First-principles data

Compound	System	Functional	Remark	Quadrupole coupling C_Q of ⁷¹Ga [MHz]
InGaZnO4 (amorphous, low density, 5.53 g/cm³)	Ga atom (bonded to 5 O; 3.76 Å from the defect) at an O vacancy (charge +2; the missing O was bonded to 2 Ga and 1 Zn; nearest metals Ga at 1.8 Å, Zn at 2.0 Å, Ga at 2.1 Å, Ga at 3.3 Å and Ga at 3.7 Å)	LAK on r²SCAN geometries	such values missed their lab check; a learned potential made the glass	17.8